{"compound": "otherwise adsorbate-free AlSb(110) surface", "system": "reaction AsH2C(CH3)3(g) + CH3* → AsHC(CH3)3* + CH4(g) (exchange with a surface group; the molecule's H atom bonds to the surface group's C atom, and the rest of the molecule stays on the surface) at a surface Al atom, next to an H-covered Sb atom, in-plane cell area 1.61 nm²", "method": "RPBE//r2SCAN+rVV10", "remark": "not checked against measurements", "adsorption energy before reaction (negative if bound) [eV]": -0.32, "reaction energy (from the separated reactants to the separated products) [eV]": -0.48, "reaction energy (from the separated reactants to the adsorbed products, before desorption) [eV]": -0.34, "desorption energy of the gaseous product [eV]": -0.14}
{"compound": "amorphous SiO2 between Ru(0001) electrodes with 1.1 more O per nm²", "system": "O atom (bonded to 1 Nb at 1.98 Å and 3 Ru at 2.14 to 2.20 Å; bonded to the added Nb; 1.5 Å outside the electrode's outer plane) at Nb on Si's site (2.5 Å into the amorphous SiO2 from the electrode's outer plane) in a stack", "method": "r²SCAN", "remark": "one small model of the interface", "Bader charge of O (ground state) [e]": -1.09}
{"compound": "vapor-phase conversion of RhF6 and Zn(C2H5)2 into Rh(C2H5)F5 and Zn(C2H5)F by exchange of ligands", "method": "transition-state theory with Eckart tunneling on ωB97M-V//ωB97X-D3(BJ)", "remark": "not checked against measurements; in ωB97M-V at 300 °C it's limited by collisions, so only an upper bound; overstated, as the saddle lies below the reactants; the pair may be trapped as a complex; another path may be far faster", "log10 of the reaction probability per collision (100 °C, high-pressure limit)": 0.0, "log10 of the reaction probability per collision (200 °C, high-pressure limit)": 0.0, "log10 of the reaction probability per collision (300 °C, high-pressure limit)": 0.0, "log10 of the reaction probability per collision (400 °C, high-pressure limit)": 0.0}
{"compound": "amorphous In-Ga-Zn oxide (In:Ga:Zn = 5:1:6)", "system": "O atom (neighbours Ga at 1.86 Å (which has 4 O), Ga at 1.92 Å (3 O), In at 2.11 Å (6 O); 3.03 Å from the defect) at an O vacancy with one H 2.7 Å away (charge -1; as H on metal; the missing O was bonded to 1 In, 1 Ga and 1 Zn; the metals nearest to the vacant site are Ga at 1.6 Å, Zn at 1.7 Å, In at 2.3 Å, Zn at 3.2 Å and Zn at 3.7 Å)", "method": "r²SCAN", "remark": "such values missed their lab check; a learned potential made the glass; it may ionize in a larger cell; metals trap two of the electrons, and in HSE06 such forms are almost never as stable as charge +1", "quadrupole coupling C_Q of ¹⁷O [MHz]": 5.12, "field-gradient asymmetry η": 0.42}
{"compound": "vacant Si site near the interface of SiO2 on 4H-SiC(11-20)", "system": "site coordinated to 4 C in the 4H-SiC layer, at a distance of 2.3 Å from interface 1", "method": "HSE", "remark": "one site in one model; the defect moves or rebonds away from this site; its rebonding leaves an atom further out short of a bond; this method missed its lab check", "isotropic C-13 hyperfine coupling of the atom with the most spin (charge state +1) [MHz]": 120.0}
{"compound": "AlN", "system": "V_Al–C_N pair, net magnetization 0 μB (q = +2), 1 μB (q = +1)", "method": "HISS", "remark": "it has rearranged away from the named sites; the same atoms are lower as another defect; one charge is never the lowest (negative U); an unsure charge correction; such barriers missed their lab check, and real ones can be far lower", "Marcus capture barrier (electron capture at charge +2) [eV]": 0.88, "classical capture barrier from the configuration-coordinate curves (hole capture at charge +1) [eV]": 1.56, "Marcus capture barrier (hole capture at charge +1) [eV]": 0.74}
{"compound": "reaction Ir(cyclo[CCH2CH2CHCHCH2CH2CH])(EtCp)* → Ir(EtCp)* + cyclo[CCH2CH2CHCHCH2CH2CH]* on Ir(100)", "method": "r2SCAN+rVV10//rev-vdW-DF2", "remark": "this method puts whole depositions too far uphill; an adsorbate's ring lies on the surface, and has nearly left its metal", "reaction energy (each species adsorbed separately) [eV]": -0.27}
{"compound": "initially bare tetragonal SrTiO3(001), SrO-ended, after adsorbing 2.5 HBr per nm²", "system": "removal of one surface atom as H2O(g), 1.21 nm² cell", "method": "HSE06//r2SCAN+rVV10", "remark": "not checked against measurements; an upper bound", "removal energy (at the easiest site found, with any ligands taken from the surface) [eV]": 1.11}
{"compound": "reaction of the OH⁻ anion with Si(OH)F2–OSiH3 (model compound for SiO2) that cleaves the Si–O linkage in water", "system": "associative attack at 1 molar etchant, with 4 more water molecules included explicitly", "method": "ωB97M-V/SMD//B3LYP-D4", "remark": "this method missed its lab check; the change with temperature is unreliable", "Gibbs energy barrier at 80 °C (largest rise from the reactants or any minimum reached first) [kJ/mol]": 65.2, "log10 of the Eyring rate per bond in s⁻¹ (80 °C, 1 mol/L of etchant)": 3.2}
{"compound": "H atom transfer from adsorbed CH2C(CH)CH2 to the Al-terminated Ni2Al3(10-11) surface, leaving CH2C(C)CH2*", "method": "harmonic transition-state theory on r2SCAN+rVV10//rev-vdW-DF2", "remark": "the same calculation in rev-vdW-DF2 missed its lab check on barriers", "log10 of the forward rate constant in s⁻¹ (200 °C)": -3.5, "log10 of the forward rate constant in s⁻¹ (300 °C)": -0.5, "log10 of the forward rate constant in s⁻¹ (400 °C)": 1.6, "log10 of the backward rate constant in s⁻¹ (300 °C, per site at unit coverages)": -1.4}
{"compound": "InGaZnO4 (amorphous, surface OH: 6.9 nm⁻²)", "system": "band of the O-H stretch of hydrogen-bonded OH bonded to Ga and In (one mode per cell) at the reacting site after the step O-SiH2(NEt2)* + H2O → O-SiH2(OH)* + HNEt2 (earlier: SiH2(NEt2)2 binds at O-H and loses NEt2 as HNEt2), supercell cross-section 1.2 nm²", "method": "rev-vdW-DF2", "remark": "one small patch, and a learned potential made the glass; the product may have lower forms", "mean length of the stretching bonds [Å]": 1.004}
{"compound": "amorphous-phase In2O3", "system": "O atom (bonded to 3 In; to 4 In without the defect; 1.90 Å from the defect) at an O vacancy (charge +2; the missing O was bonded to 4 In; nearest metals In at 2.3 Å, In at 2.5 Å, In at 2.5 Å, In at 2.7 Å and In at 3.7 Å)", "method": "r²SCAN", "remark": "such values missed their lab check; a learned potential made the glass", "quadrupole coupling C_Q of ¹⁷O [MHz]": 5.60, "field-gradient asymmetry η": 0.35}
{"compound": "Ge", "space_group": "Fd-3m, #227", "system": "periodically ordered alloy containing 1 Si_Ge per 32 Ge lattice sites, charge-neutral Ge31Si cell with I-43m symmetry, under [111] uniaxial tensile stress, remaining stresses zero", "method": "GGA-PBEsol", "true tensile stress (at 1% tensile strain) [GPa]": 1.29, "true tensile stress (at 2.5% tensile strain) [GPa]": 3.23, "true tensile stress (at 5% tensile strain) [GPa]": 6.11, "true tensile stress (at 7.5% tensile strain) [GPa]": 8.84, "true tensile stress (at 10% tensile strain) [GPa]": 11.0, "true tensile stress (at 12.5% tensile strain) [GPa]": 12.3}
{"compound": "Si2Cl6* → 2 SiCl3* on Si-terminated CoSi2(111) with 3.6 CO/nm² preadsorbed", "system": "cell cross-section 1.12 nm^2", "method": "harmonic transition-state theory on optB88-vdW//rev-vdW-DF2", "remark": "the same calculation in rev-vdW-DF2 missed its lab check on clean surfaces' barriers; only an estimate, as no saddle converged; may be too fast, as any rise to the separated fragments isn't counted", "log10 of the forward rate constant in s⁻¹ (200 °C)": 2.1, "log10 of the forward rate constant in s⁻¹ (300 °C)": 3.9, "log10 of the forward rate constant in s⁻¹ (400 °C)": 5.2, "log10 of the reaction probability per collision from the gas (300 °C, if the layer doesn't block it)": -6.2}
{"compound": "B1 PbSe", "system": "Zr_Pb center", "method": "HSE", "remark": "a further charge may be stable; this method missed its lab check", "highest stable charge [e]": 2, "lowest stable charge [e]": 0.00}
{"compound": "GaAs", "system": "Zn_Ga–S_As pair, charge 0, atom: S with 3 Ga at 2.44 Å and 1 Zn at 2.50 Å, part of the defect", "method": "r²SCAN", "Bader charge of S (ground state) [e]": -0.88}